DFT results

crystal	symmetry	case	functional	remark	result
4H-SiC	P6$_{3}$mc	F-As pair (FC–AsSi), 4H polytype, charge +1, spin 1/2, on the hexagonal site of Si and the quasi-cubic site of C, about C1 symmetry, nucleus: C with 4 Si at 1.87 to 1.89 Å, 4.62 Å from the atom with the most spin	PBEsol on HSE06 geometries	-	isotropic ¹³C hyperfine coupling a 26.2 MHz; axial ¹³C hyperfine coupling b (A∥ = a + 2b) 0.94 MHz; net spin on the atom (in its Voronoi cell) 0.014 electrons
Si0.5Ge0.5(100)-(2×1), with one H on each dimer atom	-	etch step (*GeH)(*Si)2Si(OH) + H2O(g) + H2O(g) → (*Si)2Si(OH)2 + *GeH2 + H2O(g) (H2O breaking the Si-Ge dimer bond, with a second H2O as the proton's relay), at the Si that starts bonded to O at 1.66, Si at 2.35, Si at 2.36 and Ge at 2.47 Å, whose 2.47 Å bond breaks, 1.22 nm² cell	r2SCAN+rVV10	one random arrangement of the alloy; the saddle may be that of another motion	Si-O distance at the transition state (a bond that the reaction forms) 1.79 Å; O-H distance at the transition state (a bond that the reaction forms) 1.42 Å; Ge-H distance at the transition state (a bond that the reaction forms) 2.50 Å; O-H distance at the transition state (a bond that the reaction breaks, shorter of two) 0.98 Å; O-H distance at the transition state (a bond that the reaction breaks, longer of two) 1.06 Å; Si-Ge distance at the transition state (a bond that the reaction breaks) 3.57 Å